DFT results

r²SCAN+rVV10 on rescaled r²SCAN geometries predicts that one H atom captured by the Si monovacancy in zirconium disilicide [Cmcm] (the lowest of the inequivalent Si sites, H next to 2 Zr and 2 Si) (remark: not checked against measurements) has an interstitial H–vacancy binding energy without zero-point correction (positive = attractive) of 0.98 eV and a vacancy trap binding energy for the hydrogen interstitial (attraction positive, r2SCAN ZPVE included) of 1.02 eV.
RPBE on rescaled r²SCAN geometries predicts that one H atom captured by the Al monovacancy in AlTa2C [P63/mmc] (H next to 3 Ta) (remark: not checked against measurements) has an interstitial H–vacancy binding energy without zero-point correction (positive = attractive) of 1.20 eV and a vacancy trap binding energy for the hydrogen interstitial (attraction positive, r2SCAN ZPVE included) of 1.15 eV.